Calculated properties

zircon-type HoPO4, (110) slab, 7.3 Å slab; DFT (PBEsol); surface energy 0.70 J/m2